Simulation summary

When GaLiAs2O7 in No. 5 is calculated with r²SCAN, the hole mass along the b-axis is 2.3 m_e, the hole effective mass at 9° from the normal to the ab plane is 4.0 m_e and the valence-band hole effective mass at an angle of 9° to a is 12 m_e.
We ran r²SCAN+rVV10 on C5H12N2S in No. 15 and found that its S 3p orbital occupancy per atom is 4.5 and its S 3p-band center vs. VBM (occupied states) is -1.47 eV.
We ran r²SCAN on SrCaAuSn in F-43m and found that its L* (CIELAB colour) is 76, its a* coordinate in CIELAB color space is 1, its colour coordinate b* is -3 and its C* value in CIELAB color space is 3.
When Cs2BeTe2 in Ibam is calculated with r²SCAN+rVV10, the ΔE_hull is 0.0 meV/atom, the atomization energy per atom is 3.09 eV/atom, the ρ is 4.50 g/cm^3 and the formation energy per atom including spin-orbit coupling is -0.995 eV/atom.
We ran r²SCAN shifted to the HSE06 gap with spin–orbit coupling on NaBaBi in P-62m and found that its calculated absorption edge offset above Eg is 0.22 eV, its direct absorption onset at α = 10 μm⁻¹ is 1.49 eV, its direct optical absorption coefficient α at λ = 589 nm is 28 per μm and its limiting efficiency of a 0.5-micrometre-thick solar cell based on the direct absorption spectrum is 14.3 %.
When NiMg2K3F9 in No. 164 is calculated with r²SCAN+U, the Bader volume averaged over K sites is 17.0 Å3, the Bader volume averaged over Mg sites is 4.4 Å3, the Bader volume averaged over Ni sites is 8.5 Å3 and the Bader volume averaged over F sites is 13.6 Å3.
We ran r²SCAN on In2IrCoLa6 in No. 139 and found that its formation enthalpy is -0.42 eV/atom.
When ordered Sr0.5Ca0.5Zn2 in No. 44 is calculated with r²SCAN, the shear modulus μ is 22.2 GPa, the Young's modulus is 57.0 GPa, the Poisson ratio is 0.29, the ρ is 4.89 g/cm^3, the K is 43.9 GPa and the universal anisotropy factor AU is 0.67.
We ran r²SCAN on Pt2IrRh in No. 160 and found that its Rh–Ir nearest-neighbor distance is 2.64 Å and its shortest Pt–Pt distance is 2.74 Å.
We ran r²SCAN on Zn5Pd2Y in No. 71 and found that its average net Bader charge per Y atom is 1.75 e, its average net Bader charge per Pd atom is -1.03 e and its average net Bader charge per Zn atom is 0.06 e.
When Cu2Pd8Ni in No. 12 is calculated with r²SCAN, the plasma energy is 4.18 eV, the square root of the mean-square Fermi velocity is 3.21 ×10⁵ m/s, the ρλ is 12.4 ×10⁻¹⁶ Ω m², the minimum unscreened plasma frequency is 3.81 eV, the largest principal plasma frequency is 4.45 eV and the ρλ product along the best axis is 10.9 ×10⁻¹⁶ Ω m².
We ran r²SCAN on In2IrO6 in P42/mnm and found that its maximum spin moment within an atomic sphere is 0.38 μB and its ΔE (lowest non-altermagnetic order minus lowest altermagnetic order) is -29 meV per magnetic atom.